Simulation summary

compound	method	d(Ti–S) of the new bond in the first product [Å]	Mayer bond index for the Ti-S bond formed in the first product	charge on Ti in the first product from Hirshfeld population analysis [e]	newly formed H–Cl bond distance in product 2 [Å]	H-Cl Mayer BO (bond formed, product 2)
the gas-phase protolysis TiCl4 + CH3SH → Ti(CH3S)Cl3 + HCl	ωB97X-D3(BJ)	2.21	1.32	0.37	1.28	0.99